DFT results

compound, system, functional, remark, result
"In-Ga-Zn oxide (amorphous, 5:1:3 metal atomic ratio)", "O atom (bonded to 1 Ga and 3 Zn at 1.82 to 2.06 Å), pristine structure from quench run 6", HSE06 on r2SCAN geometries, "such values missed their lab check; a learned potential made the glass; the sign means little, as η is near 1", nuclear quadrupole coupling constant C_Q of ¹⁷O 1.74 MHz
low-density amorphous structure of InGaZnO4 at 5.53 grams per cubic centimetre, "O atom (bonded to 1 In, 2 Ga and 1 Zn; 3.61 Å from the defect) at two interstitial H from a split H2 (charge 0; as one H on metal and a hydroxyl; the metals nearest to either H are Zn at 1.6 Å, Ga at 2.4 Å, Zn at 2.5 Å, Ga at 2.6 Å and Zn at 2.7 Å)", HSE06 on r2SCAN geometries, such values missed their lab check; a learned potential made the glass, nuclear quadrupole coupling constant C_Q of ¹⁷O -3.44 MHz
amorphous Ga2O3, "O atom (bonded to 3 Ga; 3.21 Å from the defect) at an O vacancy (charge +2; the missing O was bonded to 3 Ga; nearest metals Ga at 2.1 Å, Ga at 2.2 Å, Ga at 3.0 Å, Ga at 3.1 Å and Ga at 3.3 Å)", HSE06 on r2SCAN geometries, such values missed their lab check; a learned potential made the glass, nuclear quadrupole coupling constant C_Q of ¹⁷O 6.07 MHz
amorphous In-Ga-Zn oxide (In:Ga:Zn = 10:1:1), "O atom (bonded to 4 In; 3.31 Å from the defect) at an O vacancy (charge +2; the missing O was bonded to 3 In and 1 Ga; nearest metals Ga at 2.0 Å, In at 2.3 Å, In at 2.4 Å, In at 2.9 Å and In at 3.5 Å)", r2SCAN, such values missed their lab check; a learned potential made the glass; includes a lasting rearrangement of the glass, nuclear quadrupole coupling constant C_Q of ¹⁷O -2.65 MHz; asymmetry parameter η of the electric field gradient tensor 0.35
In-Ga-O in the amorphous phase (In:Ga at. ratio 1:1), "O atom (bonded to 1 In and 2 Ga; 3.99 Å from the defect) at interstitial H (charge +1; as a hydroxyl; nearest metals Ga at 2.4 Å, Ga at 2.4 Å, In at 2.8 Å, In at 2.9 Å and Ga at 3.0 Å)", HSE06 on r2SCAN geometries, such values missed their lab check; a learned potential made the glass; includes a lasting rearrangement of the glass, nuclear quadrupole coupling constant C_Q of ¹⁷O 5.13 MHz
amorphous In-Ga oxide (In:Ga = 2:1), "O atom (bonded to 2 In and 1 Ga; 3.06 Å from the defect) at interstitial H (charge -1; as H on metal; nearest metals Ga at 1.6 Å, In at 2.3 Å, In at 2.9 Å, In at 3.5 Å and In at 3.6 Å)", r2SCAN, such values missed their lab check; a learned potential made the glass; usually not the lowest form at this charge; includes a lasting rearrangement of the glass, nuclear quadrupole coupling constant C_Q of ¹⁷O 5.51 MHz; asymmetry parameter η of the electric field gradient tensor 0.45
In-Zn-O in the amorphous phase (In:Zn at. ratio 1:1), "O atom (bonded to 1 In and 3 Zn; 3.55 Å from the defect) at interstitial H (charge +1; as a hydroxyl; nearest metals Zn at 2.5 Å, Zn at 2.5 Å, Zn at 2.5 Å, In at 2.7 Å and In at 2.8 Å)", LAK on r2SCAN geometries, such values missed their lab check; a learned potential made the glass; includes a lasting rearrangement of the glass, nuclear quadrupole coupling constant C_Q of ¹⁷O 1.55 MHz
amorphous In-Ga-Zn oxide (In:Ga:Zn = 2:1:3), "O atom (neighbours In at 2.16 Å (which has 6 O), In at 2.17 Å (6 O), In at 2.19 Å (5 O), In at 2.20 Å (5 O); 2.98 Å from the defect) at an O vacancy (charge +2; the missing O was bonded to 2 In and 2 Zn; nearest metals In at 2.3 Å, In at 2.6 Å, Zn at 2.7 Å, Zn at 3.0 Å and Zn at 3.1 Å)", HSE06 on r2SCAN geometries, "such values missed their lab check; a learned potential made the glass; the sign means little, as η is near 1", nuclear quadrupole coupling constant C_Q of ¹⁷O 1.94 MHz; asymmetry parameter η of the electric field gradient tensor 0.87